r2SCAN with semicore states gives a Zn atom (bonded to 5 O at 1.95 to 2.18 Å) in a-InGaZnO4 obtained at a quenching rate of 3 K ps⁻¹ (defect-free, quenched sample 8) (remark: such values missed their lab check; a learned potential made the glass) a C_Q(⁶⁷Zn) of 20.3 MHz.